Task: estimate the HSE06-D3(BJ)//r²SCAN+rVV10 with a CCSD(T) cluster correction result for the reaction O-H* + O-SnMe3* → (O)2SnMe2* + CH4 (later ligand exchange; following O-H* + SnMe4 → O-SnMe3* + CH4; the grafted Sn is bonded to one O of the surface) on amorphous SiO2 with 4.1 OH per nm² (1.45 nm² cell) (remark: r2SCAN+rVV10 missed its lab check on barriers; may be largely strain; one patch of a glass that a learned potential made).
Answer: activation energy E$_a$ 1.62 eV and reverse barrier height measured from the adsorbed product state 2.12 eV